Calculated properties

compound  case  theory  remark  adiabatic electron affinity [eV]
gaseous Ni(NH2)  name: amidonickel  B2GP-PLYP-D3(BJ)//ωB97X-D3(BJ)  not checked against measurements; spin-contaminated; an electronic state is unsure; a ground state's spin is unsure  1.05